{"compound": "yttrium-substituted HfO₂ in the polar oIII phase (Pca2_1, 12.5 cat.% dopant aggregated on neighboring cation sites, compensated by V_O on 3.12% of the O sublattice)", "system": "mechanically free Hf₂₈Y₄O₆₂ cell, single-domain switching by way of Pbcm, oxygen traversing the cation layers", "method": "r2SCAN+rVV10", "average relative displacement of anions and cations on polarization reversal [Å]": 0.777, "average dynamical charge per anion along the switching path [e]": -2.00}
{"compound": "wurtzite GaN with In on 8.33% of the cation sites", "system": "(0001) film at +2% biaxial strain, one quasi-random Ga44In4N48 cell, uniform polarization reversal through the layered hexagonal structure", "method": "r2SCAN+rVV10", "average relative displacement of anions and cations on polarization reversal [Å]": 1.218, "average dynamical charge per anion along the switching path [e]": -3.04}
{"compound": "polar o-Hf₀.₅Zr₀.₅O₂ co-doped on the cation sublattice with Al (6.25%) and Ta (6.25%)", "system": "film orientation (001), biaxial strain -2%, one Hf₁₄Zr₁₄Al₂Ta₂O₆₄ SQS, switching path: uniform, via Pbcm, oxygen through the cation planes", "method": "r2SCAN+rVV10", "average relative displacement of anions and cations on polarization reversal [Å]": 0.720, "average dynamical charge per anion along the switching path [e]": -1.97}
{"compound": "P-doped wurtzite GaN (2.08% anion substitution)", "system": "σ = 0, Ga₄₈PN₄₇ cell, uniform +P → layered hexagonal → −P switching", "method": "r2SCAN+rVV10", "average relative displacement of anions and cations on polarization reversal [Å]": 1.283, "average dynamical charge per anion along the switching path [e]": -2.97}
{"compound": "Si-doped polar orthorhombic (Pca2_1) Hf₀.₅Zr₀.₅O₂ with Si on 6.25% of the cation sites and uncompensated vacancies on 1.56% of the O sites", "system": "mechanically free, single SQS configuration Hf₁₅Zr₁₅Si₂O₆₃, uniform polarization flip, spacer layers turn polar and polar layers turn into spacers", "method": "r2SCAN+rVV10", "average relative displacement of anions and cations on polarization reversal [Å]": 0.405, "average dynamical charge per anion along the switching path [e]": -2.00}
{"compound": "anion-doped polar o-ZrO₂ with 3.12% of the anion sites occupied by N and 1.56% of the O sites vacant as charge compensation", "system": "(111) film at 0% biaxial strain (Zr₃₂O₆₁N₂ cell), homogeneous polar-to-reversed-polar path via tetragonal symmetry", "method": "r2SCAN+rVV10", "average relative displacement of anions and cations on polarization reversal [Å]": 0.532, "average dynamical charge per anion along the switching path [e]": -1.98}
{"compound": "polar orthorhombic HfO₂ (space group 29) with cation-site In at 6.25% and compensating O vacancies on 1.56% of the O sublattice", "system": "(001) thin film, in-plane biaxial strain 0%, one Hf₃₀In₂O₆₃ quasirandom supercell, homogeneous ferroelectric switching along the polar/spacer layer-exchange path", "method": "r2SCAN+rVV10", "average relative displacement of anions and cations on polarization reversal [Å]": 0.546, "average dynamical charge per anion along the switching path [e]": -1.94}
{"compound": "polar orthorhombic (Pca21) HfO2 with Gd on 6.25% of the cation sites and compensating vacancies on 1.56% of the O sites", "system": "(111) film at -1% biaxial strain, one quasi-random Hf30Gd2O63 cell, uniform polarization reversal through the tetragonal structure", "method": "r2SCAN+rVV10", "average relative displacement of anions and cations on polarization reversal [Å]": 0.550, "average dynamical charge per anion along the switching path [e]": -1.95}
{"compound": "polar orthorhombic Hf₀.₅Zr₀.₅O₂ (space group 29) with cation-site Ca at 6.25% and compensating O vacancies on 3.12% of the O sublattice", "system": "(001) thin film, in-plane biaxial strain +2%, one Hf₁₅Zr₁₅Ca₂O₆₂ quasirandom supercell, homogeneous ferroelectric switching along the polar/spacer layer-exchange path", "method": "r2SCAN+rVV10", "average relative displacement of anions and cations on polarization reversal [Å]": 0.456, "average dynamical charge per anion along the switching path [e]": -1.89}
{"compound": "polar orthorhombic (Pca21) Hf₀.₅Zr₀.₅O₂ with Al on 6.25% of the cation sites and F on 3.12% of the anion sites", "system": "zero stress, single Hf₁₅Zr₁₅Al₂O₆₂F₂ SQS, homogeneous polarization switching via Pbcm, O ions crossing the cation planes", "method": "r2SCAN+rVV10", "average relative displacement of anions and cations on polarization reversal [Å]": 0.762, "average dynamical charge per anion along the switching path [e]": -1.96}
{"compound": "polar Pca2₁ orthorhombic Hf₀.₅Zr₀.₅O₂", "system": "(101) layer under equibiaxial strain of 0%, one Hf₁₆Zr₁₆O₆₄ special quasi-random cell, domain-wall-free polarization reversal through the tetragonal phase", "method": "r2SCAN+rVV10", "average relative displacement of anions and cations on polarization reversal [Å]": 0.575, "average dynamical charge per anion along the switching path [e]": -1.96}
{"compound": "wurtzite AlN with Ca on 8.33% of the cation sites and Ti on 8.33% of the cation sites", "system": "(0001) film at -1% biaxial strain, one quasi-random Al40Ca4Ti4N48 cell, uniform polarization reversal through the layered hexagonal structure", "method": "r2SCAN+rVV10", "average relative displacement of anions and cations on polarization reversal [Å]": 1.198, "average dynamical charge per anion along the switching path [e]": -2.98}
{"compound": "polar orthorhombic ZrO₂ (space group 29) with cation-site In at 6.25% and compensating O vacancies on 1.56% of the O sublattice", "system": "(001) layer under equibiaxial strain of +2%, one Zr₃₀In₂O₆₃ special quasi-random cell, domain-wall-free polarization reversal through the tetragonal phase", "method": "r2SCAN+rVV10", "remark": "the tetragonal structure is no minimum here, so the path may pass by others", "average relative displacement of anions and cations on polarization reversal [Å]": 0.496, "average dynamical charge per anion along the switching path [e]": -1.89}
{"compound": "La,Ce-codoped polar orthorhombic (Pca2_1) Hf₀.₅Zr₀.₅O₂ with La on 6.25% and Ce on 3.12% of the cation sites and compensating vacancies on 1.56% of the O sites", "system": "zero stress, single Zr₁₅Hf₁₄La₂CeO₆₃ SQS, homogeneous polarization switching via Pbcm, O ions crossing the cation planes", "method": "r2SCAN+rVV10", "average relative displacement of anions and cations on polarization reversal [Å]": 0.738, "average dynamical charge per anion along the switching path [e]": -2.03}
{"compound": "AlN (wurtzite), Ca content 16.7% and Ti content 16.7% of cation sites", "system": "uniform switching path through layered-hexagonal, (0001) film, ε_biax = -1%, one quasirandom Al₃₂Ca₈Ti₈N₄₈ cell", "method": "r2SCAN+rVV10", "average relative displacement of anions and cations on polarization reversal [Å]": 1.190, "average dynamical charge per anion along the switching path [e]": -3.00}
{"compound": "polar orthorhombic HfO₂ (space group 29) with cation-site Sc at 6.25% and compensating O vacancies on 1.56% of the O sublattice", "system": "film orientation (111), biaxial strain +3%, one Hf₃₀Sc₂O₆₃ SQS, switching path: uniform, via Pbcm, oxygen through the cation planes", "method": "r2SCAN+rVV10", "average relative displacement of anions and cations on polarization reversal [Å]": 0.791, "average dynamical charge per anion along the switching path [e]": -2.03}